- near-interfacial V_O defect containing 2 added H atoms, a-HfO<sub>2</sub> on a-Al<sub>2</sub>O<sub>3</sub>, 0.1 Å from interface 1 on the amorphous Al<sub>2</sub>O<sub>3</sub> side: r²SCAN (remark: one site in one model; includes a wider rearrangement of the stack; not checked against measurements) binding energy (positive if bound) relative to 2 separate atoms of interstitial H 4.6 Å into the amorphous Al2O3 (Fermi level at the CBM of amorphous HfO2) 0.58 eV